First-principles data

r²SCAN+rVV10 predicts that the band of the O-H stretch of hydrogen-bonded OH bonded to Hf and Si (one mode per cell) at the reacting site after the step O-HfI3* + H → O-HfI2* + HI (earlier: HfI4 binds at O-H and loses I as HI) on (101) surface of α-cristobalite SiO2 with 4.9 Q³ silanols/nm² (1.6 nm² supercell) (remark: such values missed their lab check in r2SCAN+rVV10; the product may have lower forms; rough for a hydrogen-bonded group) has a Morse estimate of the anharmonic vibrational wave number of 3325 cm⁻¹.